When a surface Hf atom (bonded to 4 O, 2 F and H; 1.1 Å below the adsorbate-free surface's top heavy atom) beside intact adsorbed SiH4 on fluorinated (001) surface of monoclinic HfO2 with a bridging F coverage of 7.6 nm⁻² (θ = 0.95 nm⁻²) is calculated with r2SCAN on r2SCAN+rVV10 geometries (remark: one of several forms of this termination; the surface is metastable, as it has a lower form), the Bader charge of Hf (ground state) is 2.63 e and the Bader charge of Hf (with the core hole, counting its charge) is 2.79 e.